RPBE gives diffusion of the Al vacancy along the Σ5 (310)[001] symmetric tilt grain boundary in CsCl-type RuAl (remark: not checked against measurements; not relaxed in its magnetic state) an E_segr vs the same defect in bulk RuAl (<0 = bound) of -1.11 eV.